- intermetallic Ti5Ru4Ga (space group P4/mmm, tetragonal), (110)-oriented surface, 6.5-Å-thick slab: DFT (PBEsol) surface formation energy 2.51 J m-2
- MgCd2Zn2S5 (magnesium cadmium zinc sulfide) (space group Cm, monoclinic): HSE06 hybrid DFT cell volume per atom 22.6 Å3/atom
- Ba2CdAsP (space group Ima2, orthorhombic): PBEsol+D3(BJ) (remark: doubtful: it includes the strain energy of another functional's geometry) formation energy from the elements -0.95 eV atom⁻¹
- MnN (manganese nitride) (space group I4/m, tetragonal): DFT (PBEsol) cell volume per atom 10.3 Å3/atom
- SrAgP (strontium silver phosphide) (space group P63/mmc, hexagonal), substitutional calcium impurity at the strontium site, 1 in every 18 substituted: PET-OMAD-S (machine-learned potential) substitution energy 0.11 eV
- CaHfO3 (calcium hafnium oxide) (space group R-3, rhombohedral), (11-20)-oriented surface, 11.0-Å-thick slab: HISS conduction band minimum below the vacuum level 1.61 eV
- intermetallic TiCoSn (space group P63/mmc, hexagonal), (11-20)-oriented surface, 8.8-Å-thick slab: r2SCAN meta-GGA computed energy band gap 0.00 eV
- YSc5P6 (yttrium scandium phosphide) (space group C2/m, monoclinic), (010)-oriented surface, 16.9-Å-thick slab: DFT (PBEsol) electron work function 4.37 eV